formula, symmetry, case, functional, remark, work function φ [eV]
Pt2SSe3, -, "Sb replacing Se (Sb_Se) (site 5 of 6) in a sheet, 5.56% Sb doping", optB88-vdW, doubtful, 5.87
Co2GaGe2, P-3m1, "(0001) surface, 14.1 Å film", DFT-r2SCAN, -, 4.84
FeGe2RuSr, I-4m2, "(100) facet, 4.1 Å thick", DFT-HSE06, -, 3.72
V5Sn, Cmmm, "(100) surface, 6.5 Å film", DFT (LDA), -, 5.18
GaInIr2, P4/mmm, "(110) facet, 6.3 Å thick", r²SCAN+SOC, -, 4.74
nickel(II) telluride, R3m, "nanosheet, number of layers: 3", r²SCAN+D3(BJ), -, 4.73
Cu7Pd3, C2/m, "(100) facet, 19.3 Å thick", r²SCAN+SOC, -, 4.38
CuNbRu2Ta2, -, "thin (110)-oriented layer, around 8 Å in thickness", vdW-DF3-opt2, -, 4.63
Al4Cu2Ti3, C2/m, "(110) facet, 11.2 Å thick", HLE17, -, 4.46
CCrNW, P3m1, "(11-20) facet, 4.2 Å thick", DFT-HSE06, doubtful, 4.07
Hf2Te6Ti, R-3, "nanosheet, number of layers: 2", DFT-PBEsol, doubtful, 4.83
AuMg4Zn3, R-3m, "(10-10) facet, 6.6 Å thick", DFT-PBEsol, -, 3.94
GeTiY, I4/mmm, "(100) facet, 8.0 Å thick", DFT-PBEsol, -, 3.55
Sr2AgAl, P21/m, "(010) surface, 9.3 Å film", DFT (LDA), -, 2.41
BaMnP2Rh, I-4m2, "(100) facet, 7.8 Å thick", WC, -, 3.88
Sc3RhGa3Si2, P-62m, "(10-10) surface, 17.0 Å film", DFT-PBEsol, -, 3.58
La3Pd, Cmcm, "(110) surface, 11.0 Å film", DFT-PBEsol, -, 2.79
NbTa3V, C2/m, "(100) facet, 19.8 Å thick", HSE12s, -, 3.65
InPd2, C2/m, "(110) facet, 3.7 Å thick", BEEF-vdW, -, 4.51
HfNb2Sb, Cmcm, "(001) facet, 3.6 Å thick", r²SCAN+SOC, -, 3.62
Ga2Pt2Zn, P4/mbm, "(100) facet, 6.9 Å thick", DFT-HSE06, -, 4.65
AuMgSr2, -, "thin (110)-oriented layer, around 8 Å in thickness, indices relative to the ordered structure's axes, outermost Au exchanged for Ag", DFT-PBEsol, -, 2.68
Y2Zn6Ge3, P-62m, "(10-10) surface, 12.9 Å film", SG4, -, 3.69
MoNbS6Ti, -, nanosheet, DFT-PBEsol, -, 6.07
Fe3PtNi2, Cmmm, "(100) surface, 3.6 Å film", DFT-PBEsol, -, 4.84
Co2Ga3Ti3, P-62m, "(10-10) facet, 5.7 Å thick", DFT-HSE06, -, 4.33
Ti6CuTe2, P-62m, "(10-10) surface, 12.2 Å film", DFT-PBEsol, -, 3.76
InPtY2, P4/mmm, "(110) facet, 7.5 Å thick", DFT-r2SCAN, -, 3.54
NbPd2, -, "(110) film, about 9 Å thick, with Ti for the outermost Nb", HSE12s, -, 4.29
Mg2Eu, P63/mmc, "(10-10) surface, 5.4 Å film", DFT-PBEsol, -, 2.96
C6Ti3V2Zr, C2/m, "(110) facet, 8.7 Å thick", r²SCAN+D3(BJ)-ATM+SOC, -, 3.88
AuCuLa2, -, "thin (110)-oriented layer, around 8 Å in thickness, indices relative to the ordered structure's axes, outermost Au exchanged for Ag", DFT-r2SCAN, -, 2.97